H-terminated Si(001)-(2×1), reaction Si2H6(g) + H* → Si2H5* + H2(g) (exchange with a surface group; the molecule's Si atom gives one of its own H atoms to the leaving group, and takes the surface's) at a surface Si atom, periodic surface cell, 2.36 nm² by transition-state theory on rev-vdW-DF2//r2SCAN+rVV10 (remark: not checked against measurements) => log10 of the reaction rate per free site in s⁻¹ from the gas at 1 Torr and 400 °C -9.5, log10 of the reaction rate per free site in s⁻¹ from the gas at 1 Torr and 600 °C -6.4, log10 of the reaction rate per free site in s⁻¹ from the gas at 1 Torr and 800 °C -4.5, log10 of the reaction rate per free site in s⁻¹ from the gas at 1 Torr and 1000 °C -3.1, log10 of the rate constant in s⁻¹ from the adsorbed state at 400 °C -1.2, log10 of the rate constant in s⁻¹ from the adsorbed state at 600 °C 2.3
OH-terminated α-cristobalite SiO2(101), 4.9 single SiOH/nm², reaction O-MoCl4* + NH3 → O-MoCl3(NH2)* + HCl (co-reactant's ligand exchange; following O-H* + MoCl5 → O-MoCl4* + HCl; the grafted Mo is bonded to one O of the surface), periodic surface cell, 1.63 nm² by transition-state theory on RPBE//r2SCAN+rVV10 (remark: r2SCAN+rVV10 missed its lab check on barriers; the products lie above the transition state) => log10 of the reaction rate per free site in s⁻¹ from the gas at 1 Torr and 300 °C 0.1, log10 of the reaction rate per free site in s⁻¹ from the gas at 1 Torr and 400 °C 0.6, log10 of the rate constant in s⁻¹ from the adsorbed state at 100 °C 1.5, log10 of the rate constant in s⁻¹ from the adsorbed state at 200 °C 4.1, log10 of the rate constant in s⁻¹ from the adsorbed state at 300 °C 5.8, log10 of the rate constant in s⁻¹ from the adsorbed state at 400 °C 7.1
clean Si(001)-2×1, reaction Si3H8(g) → SiH(SiH3)2* + H* (dissociative adsorption; SiH(SiH3)2 goes to the Ge atom and H to the Si atom) at the two atoms of one dimer (bare Si and bare Ge), 2.36 nm² cell by transition-state theory on rev-vdW-DF2//r2SCAN+rVV10 (remark: r2SCAN+rVV10 missed its lab check on barriers) => log10 of the reaction rate per free site in s⁻¹ from the gas at 1 Torr and 400 °C 2.7, log10 of the reaction rate per free site in s⁻¹ from the gas at 1 Torr and 600 °C 2.1, log10 of the reaction rate per free site in s⁻¹ from the gas at 1 Torr and 800 °C 1.7, log10 of the reaction rate per free site in s⁻¹ from the gas at 1 Torr and 1000 °C 1.5, log10 of the rate constant in s⁻¹ from the adsorbed state at 400 °C 8.9, log10 of the rate constant in s⁻¹ from the adsorbed state at 600 °C 9.5